Computed values

| Formula | Space group | Case | Theory | Remark | EA [eV] |
|---|---|---|---|---|---|
| Sr2FeNbO6 | P21/c | (010)-oriented surface, 5.6 Å thin film | DFT (r2SCAN) | not the ground state | 2.58 |
| YO2 | C2/m | (010)-oriented surface, 5.6 Å thin film | DFT-PBEsol | - | 1.40 |
| Cd5ZnSe6 | P31m | (10-10) surface, 6.4 Å film | EV93 | - | 3.41 |
| MoSeTe | - | sheet | DFT (LDA) | - | 3.96 |